Q: What does r2SCAN give for As substituting for Ir in L10 VIr [#123] (sublattice concentration 1/16)?
A: The substitution energy E_sub is 0.5 eV.

Q: What does PET-MAD-S 1.6 (machine-learned potential) give for Na substituting for La in orthorhombic La2Cu2O5 [#55] (sublattice concentration 1/8)?
A: The substitution energy E_sub is 5.4 eV.

Task: estimate the HSE06 result for Si substituting for Ge (9-fold site) in orthorhombic Pd3Ni4Ge4 [#44] (sublattice concentration 1/12).
Answer: substitution energy E_sub -0.5 eV

Task: estimate the PBEsol result for Au substituting for Nb in hexagonal niobium diboride (sublattice concentration 1/8) (remark: doubtful: two programs disagree under PBEsol).
Answer: substitution energy E_sub 5.7 eV

Q: What does PBEsol give for Bi substituting for Sn in tetragonal Cs2SnCl2At2 [#139] (sublattice concentration 1/5) (remark: doubtful)?
A: The substitution energy E_sub is 1.3 eV.

Q: What does PET-OMat-S (machine-learned potential) give for Ag substituting for Ti in tetragonal Ti2TaNbCo12 [#123] (sublattice concentration 1/4)?
A: The substitution energy E_sub is 3.5 eV.

Q: What does PBEsol give for In substituting for Pd in tetragonal WPdNi6 [#123] (sublattice concentration 1/4)?
A: The substitution energy E_sub is -0.6 eV.

Q: What does PET-MAD-S 1.6+D3(BJ) (machine-learned potential) give for Nb substituting for Hf in HfZr2S6 [R-3] (1 in 4)?
A: The substitution energy E_sub is 2.1 eV.